Computed values

GGA-PBE gives β-quartz GeO<sub>2</sub> (12 GPa) a hole mass (harmonic mean over directions) of 2.541 m_e.
PET-OMat-S (machine-learned potential) predicts that rhombohedral TaHfCSi [R3m, #160] has a formation energy of -0.58 eV/atom.
rev-vdW-DF2 gives hexagonal VWP<sub>2</sub>I<sub>2</sub> [P-6m2, #187] a theoretical band gap of 0.00 eV.
SevenNet-l3i5 (machine-learned potential) gives MnFe2Ni9 [P-3m1] (+3% biaxial strain in the (0001) plane) an energy relative to the unstrained cell of 21.65 meV/atom and a mean in-plane stress, positive in tension of 9.844 GPa.
GGA-PBEsol predicts that tetragonal scandium tantalum oxide (ScTaO<sub>4</sub>) [P-4m2, #115] has a lowest optical phonon at the zone centre (negative if imaginary) of -128.7 cm⁻¹.
GGA-PBEsol predicts that HfZr2O6 [C2] (-1.2% uniaxial strain along [100]) has a mean electron effective mass of 0.64 m_e.
GGA-PBEsol gives In4GaAlP6 [Cm] (-1.5% uniaxial strain along [100]) a theoretical band gap of 0.99 eV.
GGA-PBEsol gives trigonal indium aluminum nitride (In<sub>3</sub>AlN<sub>4</sub>) [P3m1, #156] a lattice constant a of 3.424 Å, a lattice constant c of 11.19 Å, a density of 6.249 g/cm³ and a mean distance to the nearest neighbour of 2.050 Å.